Cd2 Mg1 S4 Zn1 (Pm); PBEsol+U; calculated band gap Eg: 1.67 eV
Hf3NbC2Si2 (P3m1); PBEsol; calculated band gap Eg: 0.00 eV
Ge2 Ni1 Y1 (Amm2); HSE06; calculated band gap Eg: 0.00 eV
Au1 Ga2 Ti1 (P4/mmm), same cell size and shape as TiAuAl2; r2SCAN+rVV10; calculated band gap Eg: 0.00 eV
As1 Ca4 Cl1 S1 Se1 (I-4m2); HSE06; calculated band gap Eg: 2.25 eV
O2 Ru2 S4 Sr1 (C2), (001) plane strained biaxially by -2%; PBEsol; calculated band gap Eg: 0.00 eV
Ag1 Au2 Cu3 In3 Y3 (Imm2); HSE06; calculated band gap Eg: 0.00 eV
CdTe5 (P2/m); HSE06; calculated band gap Eg: 0.00 eV
Si2 Ta3 Ti1 (Fmm2), (001) plane strained biaxially by +0.5%; PBEsol+DMFT; calculated band gap Eg: 0.00 eV
InAl4BAs6 (P3m1); HSE06; calculated band gap Eg: 0.23 eV
Na3 P1 S1 Se3 (R3m); PBEsol0; calculated band gap Eg: 3.00 eV
Bi1 K4 Na2 P1 (P-6m2); HSE06; calculated band gap Eg: 0.44 eV
Pt1 V1 (P2_1/m), same cell size and shape as VNi; HSE06; calculated band gap Eg: 0.00 eV
NbWPd2 (Pmmm); OFR2; calculated band gap Eg: 0.00 eV
stannite-type Cu2ZnSnS4; HSE06; calculated band gap Eg: 1.26 eV
Ge1 Pt3 Ru3 Si2 (P-62m); TASK; calculated band gap Eg: 0.00 eV
Cd1 Se2 Te2 Zn3 (Amm2); HSE06; calculated band gap Eg: 1.53 eV
Cd2 S1 Te4 Zn3 (R3m); HISS; calculated band gap Eg: 1.40 eV
ScAlN2 (P-4m2), at 6 GPa; MS0; calculated band gap Eg: 2.47 eV
Al1 H4 Na1 (Cmcm); HSE06; calculated band gap Eg: 6.05 eV
Ba1 Br6 Ge2 (C2/m), same cell size and shape as PbGe2Br6; r2SCAN+rVV10; calculated band gap Eg: 2.73 eV
Ir1 Mo1 Rh1 W1 (Pmmm); HSE06; calculated band gap Eg: 0.00 eV
Cs2K3LiF6 (C2); HISS; calculated band gap Eg: 8.30 eV
Al6 Fe1 Hf1 Os2 Ti2 (Imm2); HSE06; calculated band gap Eg: 0.66 eV
Bi2CrInO6 (R3); B3PW91; calculated band gap Eg: 3.37 eV
Mo2 P4 Ta1 Zr1 (Pmm2), same cell size and shape as TaNbMo2P4; HSE06; calculated band gap Eg: 0.00 eV
Br2 Cl4 Cs2 Se1 (I4/mmm), (001) plane strained biaxially by +1.5%; DSH; calculated band gap Eg: 3.93 eV
Ge5 Pb3 (Pmm2); OFR2; calculated band gap Eg: 0.00 eV
As1 Ga4 P1 Sb2 (Amm2); TASK; calculated band gap Eg: 0.84 eV
ZrAl3-type Pd3In (I4/mmm), (100) plane strained biaxially by -2%; HSE06; calculated band gap Eg: 0.00 eV
Cd1 Pb1 Sb4 Sn2 (I-4), (001) plane strained biaxially by -0.8%; rev-vdW-DF2; calculated band gap Eg: 0.00 eV
Cu2 O1 S1 (Fmmm); HSE06 (remark: doubtful: it relaxed to a cell whose proportions differ from the given one's by over 8%); calculated band gap Eg: 0.00 eV